[r2SCAN] Ba2ThMn2As4 (space group R-3m): electron effective mass m* = 0.64 m_e
[r2SCAN] LaAcO2Te (space group Cmmm): electron effective mass m* = 0.66 m_e
[r2SCAN+D4] mercuric iodide (space group P-3m1): electron effective mass m* = 0.53 m_e [observed: HgI2 (phase not stated): electron mass 0.36 m_e (in the basal plane, polaron mass, at 5 K or lower, cyclotron resonance)]
[r2SCAN] RbLiSnO2 (space group C2/m): electron effective mass m* = 0.92 m_e
[r2SCAN] antimony sulfoiodide (space group C2/m): electron effective mass m* = 0.52 m_e
[r2SCAN] ilmenite-type MgSnO3 (space group R-3): electron effective mass m* = 0.33 m_e
[r2SCAN] Ba2BiPaO6 (space group R-3) (remark: or more): electron effective mass m* = 50.00 m_e
[r2SCAN] cubic spinel zinc germanate: electron effective mass m* = 0.27 m_e
[r2SCAN+rVV10] cubic silver tantalate: electron effective mass m* = 0.40 m_e
[r2SCAN+rVV10] Cs2TlBiI6 (space group R-3): electron effective mass m* = 0.42 m_e
[r2SCAN] LiCaBi (space group Pnma): electron effective mass m* = 0.48 m_e
[r2SCAN+rVV10] Tl2MgSe2 (space group P-4m2): electron effective mass m* = 0.30 m_e
[r2SCAN+rVV10] In2TeSe2 (space group R3m): electron effective mass m* = 0.13 m_e
[r2SCAN] CsCl-type magnesium oxide: electron effective mass m* = 0.32 m_e
[r2SCAN] double perovskite Ba2YBiO6 (space group Fm-3m): electron effective mass m* = 0.51 m_e
[r2SCAN+rVV10] CsAuI2Br (space group I4/mmm): electron effective mass m* = 0.19 m_e
[r2SCAN] ordered SnSe0.5S0.5 (space group R3m): electron effective mass m* = 0.20 m_e
[r2SCAN] TlAgS (space group Pnma): electron effective mass m* = 0.39 m_e
[r2SCAN] YCuTe2 (space group P3m1): electron effective mass m* = 0.61 m_e
[r2SCAN] Pb6B10O21 (space group P-1): electron effective mass m* = 1.54 m_e
[PBE] KSbS2 (space group C2/c): electron effective mass m* = 0.67 m_e
[r2SCAN] IrSbSe (space group Pca2_1): electron effective mass m* = 0.71 m_e
[r2SCAN+rVV10] BaCuP (space group P2_13): electron effective mass m* = 0.61 m_e
[r2SCAN] RbAgCl2 (space group Cmcm): electron effective mass m* = 0.44 m_e